transition-state theory on rev-vdW-DF2//r2SCAN+rVV10 predicts that the reaction Si2H6(g) → Si2H5* + H* (dissociative adsorption; Si2H5 goes to the Ga atom and H to the Si atom) at the two atoms of one dimer (bare Si and bare Ga) on clean Si(001)-2×1 (2.36 nm² cell) (remark: r2SCAN+rVV10 missed its lab check on barriers; one fragment hasn't reached its own site) has a base-10 logarithm of the rate constant (s⁻¹) at 800 °C, with the adsorbed state as the initial state of 10.1 and a base-10 logarithm of the rate constant (s⁻¹) at 1000 °C, with the adsorbed state as the initial state of 10.4. HSE06 hybrid DFT gives vanadium substituting for Hf in m-HfO₂ (spin state with total moment 2 μB for defect charge -1 and 3 μB for defect charge -2) (remark: such energies were too low in their lab check) an E_abs for electron photoemission to the conduction band from q = -2 (vertical) of 2.16 eV. PBEsol on r2SCAN+rVV10 geometries predicts that substitutional Gd_Zr defect at the (010) 180° domain wall of Pca2_1 ZrO₂ (defect of charge -1 at (0, 0, 0) in paraelectric parent coordinates, one per 54 Å² of Pbca-like wall, tetragonal pattern inverted, polar layers unshifted, oxygen traversing the cation plane as the wall advances) (remark: not checked against measurements) has a domain-wall motion barrier without the defect, for the same wall area of 0.650 eV. LC-ωPBE-D3(BJ)/SMD//B3LYP-D4 with no outer waters gives the aqueous conversion of [Sn(OH)(H2O)3]⁺ (distorted seesaw, singlet) to [Sn(OH)(H2O)4]⁺ (square pyramidal, singlet) (balanced with H2O(l)) (remark: not checked against measurements) a standard Gibbs energy change (ΔG°, 25 °C) of 13.6 kJ/mol. r2SCAN meta-GGA gives an extra Li atom in borosilicate glass with four B to 15 Si (0 charge state, average over supercells) (remark: the glass is a bond-switching model; charge or spin leaves the guest in some cells) a Li Bader charge, transition-state configuration of migration of 0.92 e, a net spin moment at the migration saddle point of 1 μ_B, a NN distance of Li (migration transition state, TS) of 1.90 Å and a host strain energy at the saddle point of the hop of 3.14 eV. HSE06-D3(BJ)//r2SCAN+rVV10 with a CCSD(T) cluster correction gives the reaction GeH4(g) → GeH3* + H* (dissociative adsorption) at the two atoms of one dimer (bare Si and bare Si) on otherwise H-passivated Si(001)-2×1 surface (lateral cell area of 2.36 nm²) (remark: not checked against measurements) a pre-reaction adsorption energy, negative when bound of -0.27 eV and a product energy referenced to the separated reactants of -2.51 eV. HSE06 hybrid DFT gives substitutional Mg on an In site with added H near the amorphous HfO₂/amorphous In₂O₃ interface (z = 3.0 Å into amorphous In₂O₃, with z = 0 at interface 1) (remark: one site in one model; includes a wider rearrangement of the stack; its depth differs with its charge; not checked against measurements) a detachment energy of hydrogen as a free atom when the Fermi level lies at the valence band edge of amorphous In₂O₃ of 6.10 eV and an E_bind of H (isolated-atom reference, positive = stable against loss of the atom), EF at mid-gap of amorphous In₂O₃ of 5.08 eV. HSE06 hybrid DFT gives a complex of a Si vacancy and a C vacancy (V(Si)–V(C)) in 4H-SiC (P6₃mc, no. 186) (4H polytype, charge -1, spin 1/2, on the quasi-cubic site of C and the quasi-cubic site of Si, about Cs symmetry, nucleus: C with 3 Si at 1.78 to 1.81 Å, 3.31 Å from the atom with the most spin, mean of 2 alike) a smallest-magnitude principal value of the ¹³C hyperfine tensor of 15.8 MHz, a principal ¹³C hyperfine coupling constant of intermediate magnitude of 16.0 MHz, a ¹³C hyperfine tensor eigenvalue with the largest absolute value of 41.1 MHz and a core contribution to A_iso(¹³C) of -9.29 MHz. harmonic transition-state theory on r2SCAN+rVV10//rev-vdW-DF2 predicts that the reaction MoCl5* → MoCl4* + Cl* on Mo(110) precovered with 6.2 O per nm² (1.12 nm² cell) (remark: the same calculation in rev-vdW-DF2 missed its lab check on clean surfaces' barriers; the saddle has no imaginary mode on a rigid slab; the layer rearranges into a higher form than its reference, and a lower one may exist; may be too fast, as any rise to the separated fragments isn't counted) has a log10 of the unblocked reaction probability per gas-surface encounter at 300 °C (no blocking by the layer) of 0.0. HSE06 hybrid DFT gives a complex of an O vacancy and N substituting for O (V(O)–N(O)) in HfSiO₄ (I4₁/amd, no. 141) (charge +2, spin 1/2, about Cs symmetry, nucleus: O with 1 Si at 1.63 Å and 2 Hf at 2.09 to 2.35 Å, 2.91 Å from the atom with the most spin, mean of 2 alike) a principal component of A(¹⁷O) with the smallest absolute value of -2.57 MHz, an intermediate-magnitude principal value of the ¹⁷O hyperfine tensor of -2.66 MHz, an oxygen-17 hyperfine interaction tensor eigenvalue farthest from zero of -10.3 MHz and a core contribution to the ¹⁷O Fermi contact term of 1.86 MHz. scalar-relativistic r2SCAN predicts that a free pair of neutral oxygen and iridium atoms (lowest-energy electronic solution found) has a highest occupied molecular orbital energy at a separation of 1.1 Å of -3.49 eV, a highest occupied molecular orbital energy at a separation of 1.2 Å of -4.00 eV, a highest occupied molecular orbital energy at a separation of 1.3 Å of -4.65 eV, a highest occupied molecular orbital energy at a separation of 1.4 Å of -5.30 eV and a highest occupied molecular orbital energy at a separation of 1.5 Å of -5.85 eV. r2SCAN+rVV10 gives one CO2 molecule in OSG (SiCOH) with one methyl group per Si atom (modeled as Si₂₂C₂₂O₃₃H₆₆) (most favorable site in one cell, center to nearest glass atom 2.37 Å before insertion, shortest contact after insertion 2.54 Å for O–H, no thermal motion) (remark: the glass is a bond-switching model) a highest harmonic eigenfrequency of the guest with the glass immobilised of 2410 cm-1, a 2nd highest guest harmonic frequency in the frozen-host approximation of 1360 cm-1, a 3rd highest harmonic frequency from the guest-only partial Hessian of 640 cm-1, a 4th highest harmonic normal-mode frequency of the gas species with the glass network fixed of 630 cm-1, a 5th highest harmonic normal-mode frequency of the gas species with the glass network fixed of 110 cm-1 and a 6th highest harmonic normal-mode frequency of the gas species with the glass network fixed of 90 cm-1. harmonic transition-state theory on RPBE//rev-vdW-DF2 predicts that the reaction Ti(CH3)Cl* → Ti(CH3)* + Cl* on Al-terminated Al3Ti(110) (remark: the program warned about an electronic state) has a log10 of the forward rate constant in s⁻¹ at 200 °C of 2.1, a log10 of the forward rate constant in s⁻¹ at 300 °C of 4.0, a log10 of the forward rate constant in s⁻¹ at 400 °C of 5.3 and a log10 of the reverse reaction rate per site in s⁻¹ at unit coverages and 300 °C of 10.8. r2SCAN+rVV10 gives a Cl atom (bonded to Si, and to Ti of the surface; one of 3 alike) of intact adsorbed SiHCl3 on clean (100)-oriented TiN surface (surface coverage 0.86 nm⁻²) (remark: at best metastable, as a reacted form is lower) a Cl–Si bond length of 2.19 Å, a Cl–Ti bond length to the surface of 2.67 Å and a height h above the top non-H atom of the adsorbate-free slab of 2.6 Å. r2SCAN meta-GGA gives an O atom (bonded to 4 Zn; 3.41 Å from the defect) at interstitial H (charge +1; as a hydroxyl; nearest metals Zn at 2.4 Å, In at 2.5 Å, Zn at 2.6 Å, In at 2.6 Å and In at 2.7 Å) in amorphous In-Zn oxide (In:Zn = 1:1) (remark: such values missed their lab check; a learned potential made the glass) a C_Q(¹⁷O) of 2.57 MHz and an electric field gradient asymmetry parameter of 0.20. r2SCAN+rVV10 gives the reaction Te (adatom) + Si (top layer) → Te (top layer) + Si (adatom) (incorporation of an adatom) on clean Si(001)-2×1, strained by −1.5% in its plane (2.29 nm² cell) an average Te adatom–substrate bond length of 2.52 Å and a bond length averaged over the top-layer Te atom's bonds to the host lattice of 2.63 Å. HSE06 hybrid DFT gives a trivalent silicon defect bonded to three Si atoms near the interface of HfO₂/SiO₂ on Si(001) (0.6 Å into the Si from interface 4, the lower (001) face of Si against SiO2, total charge 0, reaction: Si• + NH3 → Si-NH2 + H) (remark: one path at one site in one model; the bonds that change differ from those named; the released atom ends up bonded, not free; not checked against measurements) an ETS − EIS of 1.49 eV. PBEsol + non-self-consistent spin-orbit coupling on rescaled r2SCAN geometries gives a freestanding 1.75-nm-thick (0001)-oriented thin film of MoP (P6̄m2, no. 187) (11 atomic planes, both outermost planes Mo, [11̄00] transport at 300 K) (remark: not checked against measurements) a ballistic conductance per unit width of 13.9 G₀/nm, a ballistic conductance normalised to cross-sectional area of 0.621 ×10¹⁵ S/m², a ballistic conductance per unit area normalised by its bulk value of 1.00 and a conductivity relative to bulk at the same constant relaxation time of 0.618. r2SCAN meta-GGA gives Si at the coincidence boundary between Mo (110) and hexagonal wurtzite AlN (0001̄) terminated by N (A = 0.84 nm² per solute, coincidence lattice of 6:5 surface meshes, azimuthal rotation 19.5°, AlN strained by 1.4% and -0.6%) (remark: not checked against measurements; an idealized interface, with no sites tried inside the AlN) a free-surface segregation energy of a substitutional solute in molybdenum, segregated to the Mo fracture surface (negative if bound) of -1.19 eV. detailed balance with unit sticking on rev-vdW-DF2 predicts that Al(CH3)2Cp adsorbed on Al-terminated Al3Ta(110) (remark: this method missed its lab check on binding energies; some starts fell apart, so it may be short-lived) has a log₁₀ of the desorption rate coefficient in s⁻¹ at 200 °C of 3.7, a log₁₀ of the desorption rate coefficient in s⁻¹ at 300 °C of 6.4 and a log₁₀ of the desorption rate coefficient in s⁻¹ at 400 °C of 8.2. LAK on r2SCAN geometries gives a Ga atom (bonded to 4 O at 1.80 to 1.87 Å) in amorphous In-Ga-Zn oxide (In:Ga:Zn = 1:2:1) (defect-free, quenched sample 4) (remark: such values missed their lab check; a learned potential made the glass) a ⁷¹Ga QCC (C_Q) of 11.7 MHz. RPBE//rev-vdW-DF2 gives BH₂F adsorbed on the W(110) surface (remark: the same calculation in rev-vdW-DF2 missed its lab check on binding energies) a harmonic Gibbs free energy of adsorption at 10 Pa and 200 °C of -0.49 eV, a harmonic Gibbs free energy of adsorption at 10 Pa and 300 °C of -0.24 eV and a harmonic Gibbs free energy of adsorption at 10 Pa and 400 °C of 0.01 eV. scalar-relativistic r2SCAN gives a free pair of neutral aluminum and gold atoms (lowest state identified, atoms colliding head-on, vs. initial relative kinetic energy) (remark: not checked against measurements) a closest-approach distance at 1 eV of 1.731 Å, a closest-approach distance at 3 eV of 1.660 Å, a closest-approach distance at 10 eV of 1.506 Å, a closest-approach distance at 30 eV of 1.300 Å, a closest-approach distance at 100 eV of 1.044 Å and a closest-approach distance at 300 eV of 0.804 Å. ωB97M-V without VV10//ωB97X-D3(BJ) predicts that gaseous ZnMe(GeH3) (name: (germyl)(methyl)zinc) has a molecular dipole moment of 1.14 D.